Compound & Symmetry & System & Theory & Remark & Result \\
\hline
monoclinic KScTi2O6 & C2/c, monoclinic & - & WC & doubtful: it includes the strain energy of another functional's geometry & formation energy from the elements -3.08 eV/atom \\
monoclinic BaMgSiS4 & P21/m, monoclinic & point defect S(i)^{×}, 28-atom cell, from the pure elements & r2SCAN+SOC & - & energy of formation 0.41 eV \\
cubic NiCuTe & F-43m, cubic & - & MACE-MPA-0 (machine-learned potential) & - & V/N 16.7 A^3/atom \\
(110) tetragonal Hf2Au3 surface & I4/mmm, tetragonal & 4.9 Å film & DFT-PBEsol & - & work function 4.37 eV \\
tetragonal MgNiSi & I4/mmm, tetragonal & point defect Ge(Si), 1 in 10 & mBEEF & - & density of states within about 0.4 eV of the Fermi energy 0.484 states/eV per atom \\
triclinic In7N6As & P1, triclinic & point defect O(N) (site 3 of 6), 1 in 12 & DFT-PBEsol & - & substitution energy -2.21 eV \\
trigonal Co2NiCu & P3m1, trigonal & point defect v(Co)^{×} (next to 9 Co and 3 Ni), 36-atom cell & DFT-r2SCAN & - & density of states within about 0.4 eV of the Fermi energy 0.768 states/eV per atom; DOS spin polarization near E_F -60.08 %; total magnetic moment per cell 36.87 μB; largest single-site spin moment (m_max) 1.963 μB \\
monoclinic PtNb2S4Se2 & C2/m, monoclinic & - & vdW-DF3-opt1 & - & density of states within about 0.4 eV of the Fermi energy 0.178 states/eV per atom \\